Computed values

We ran LAK on r2SCAN geometries on an O atom (bonded to 1 In, 1 Ga and 1 Zn; 2.76 Å from the defect) at an O vacancy holding one H (charge -1; as H on metal; the missing O was bonded to 1 Ga and 2 Zn; nearest metals Ga at 1.7 Å, Zn at 1.9 Å, Zn at 2.1 Å, Ga at 3.2 Å and Ga at 3.6 Å) in InGaZnO4 in the amorphous phase (remark: such values missed their lab check; a learned potential made the glass; it may ionize in a larger cell; metals trap two of the electrons, and in HSE06 such forms are almost never as stable as charge +1) and found that its electric quadrupole coupling constant C_Q of the O-17 nucleus is 4.90 MHz.